Computed values

| compound | system | functional | remark | result |
|---|---|---|---|---|
| diamond-cubic Ge | hydrogen substitutional (HGe), -3 charge state, H relaxes to an interstitial-like position next to the vacated site, phonon scattering by free carriers not included | HSE06 (partly with r2SCAN force constants) + T-matrix and Boltzmann transport | the same calculation in r2SCAN missed its lab check on dopants that give free carriers; rough, as its electronic state depends on the k-points; rough, as an atom is too loosely held to be harmonic | phononic thermal conductivity at 300 K with 1 × 10¹⁷ defects per cubic centimeter 66.3 W/mK; phonon heat conductivity for 1 × 10¹⁸ defects per cubic centimetre at 300 K 64.5 W/mK; κph (T = 300 K, n_def = 1 × 10¹⁹ cm⁻³) 52.9 W/mK; lattice contribution to the thermal conductivity at 300 K with 1 × 10²⁰ defects per cm³ 25.9 W/mK |
| nitrided SiO2 film on the polar 4H-SiC surfaces | O atom (bonded to 1 H at 1.03 Å, 1 C at 1.57 Å and 1 Si at 1.79 Å; bonded to the added H; 0.7 Å into the amorphous SiO2 from the interface at the C face (000-1) of 4H-SiC) at interstitial H (charge +1; 0.8 Å into the amorphous SiO2 from the interface at the C face (000-1) of 4H-SiC) in a stack | r2SCAN ΔSCF on HSE06 geometries | atoms' shifts narrowly missed their lab check; one small model of the interface | defect-induced shift in the O 1s binding energy of the same atom 2.77 eV |
| Si0.5Ge0.5(100)-(2×1), with one H on each dimer atom | O atom (in CH3O2; bonded to H and C) of reacted HCOOH (turned into CH3O2 (with H from the slab, on Si)), coverage 0.82 per nm² | r2SCAN+rVV10 | one random arrangement of the alloy; other products may be lower | interatomic distance between bonded O and H atoms 0.96 Å; interatomic distance between bonded O and C atoms 1.40 Å; vertical offset Δz from the highest non-H atom of the pre-adsorption surface 2.0 Å |
| alpha-quartz SiO2 | pair made of carbon on the silicon site and gallium on the silicon site (CSi–GaSi), defect charge 0, C1 point symmetry | HSE06 at r2SCAN's lattice | - | smallest bond length r(C–O) at the defect centre 1.230 Å |
| SiMe4 adsorbed on amorphous InGaZnO4 with 6.9 OH per nm² | coverage 0.86 per nm², intact | r2SCAN+rVV10 | one small patch, and a learned potential made the glass; the surface is metastable, as it has a lower form | E_def(surface) 0.08 eV; E(adsorbate in adsorbed geometry) − E(relaxed free adsorbate) 0.02 eV; interaction energy between the distorted adsorbate and distorted surface -0.70 eV; nonlocal dispersion component of E_ads -0.33 eV |
| CH2NH adsorbed on Ir(111) | - | detailed balance with unit sticking on rev-vdW-DF2 | this method missed its lab check on binding energies | log10 k_des (s⁻¹) at 200 °C -1.3; log10 k_des (s⁻¹) at 300 °C 2.0; log10 k_des (s⁻¹) at 400 °C 4.4 |
| wurtzite GaN with Sc on 41.7% of the cation sites, with the dopants confined to every second basal plane | stress-free, Ga28Sc20N48 cell, uniform polarization reversal through the layered hexagonal structure | LDA | - | spontaneous polarization Ps (half the switched charge along c) 115.1 μC/cm2 |
| CH3CHCH(ads) → CH2CHCH(ads) + H(ads) on C54-TiSi2(131) (Si/Ti termination, a < b < c) | - | RPBE//rev-vdW-DF2 | not checked against measurements | reaction energy E_rxn, non-interacting separate adsorbates 0.13 eV |
| I⁺ fragment ion production via e⁻ + GeI4 → GeI3 + I⁺ + 2e⁻ in the gas phase | - | ωB97M-V//ωB97X-D3(BJ) | not checked against measurements | thermochemical threshold at 0 K 12.52 eV |
| polar dissociation of an isolated GeHF molecule to GeH⁺ and F⁻ by electron impact | - | ωB97M-V//ωB97X-D3(BJ) | not checked against measurements | thermochemical threshold at 0 K 9.62 eV |
| amorphous In-Ga-Zn oxide (In:Ga:Zn = 1:3:6) | In atom (neighbours O at 2.03, 2.14, 2.34 and 2.59 Å; H at 1.73 Å; nearest metal Zn at 3.16 Å; 1.73 Å from the defect) at an O vacancy holding one H (charge -1; as H on metal; the missing O was bonded to 1 In and 2 Zn; nearest metals Zn at 1.8 Å, In at 2.1 Å, Zn at 2.8 Å, Zn at 2.8 Å and Zn at 3.0 Å) | LAK on r2SCAN geometries | such values missed their lab check, which had only other elements; a learned potential made the glass; it may ionize in a larger cell; metals trap two of the electrons, and in HSE06 such forms are almost never as stable as charge +1 | quadrupole coupling constant C_Q of ¹¹⁵In -533 MHz; electric field gradient asymmetry parameter 0.50 |
| S + K system (two neutral atoms in free space) | classical trajectories on the repulsive branch of the lowest potential curve found, at the stated c.m. energy | scalar-relativistic CCSD(T) | not checked against measurements | momentum-transfer cross section at 100 eV 3.41 Å²; momentum-transfer cross section at 300 eV 1.97 Å²; momentum-transfer cross section at 1000 eV 0.850 Å²; momentum-transfer cross section at 3000 eV 0.367 Å² |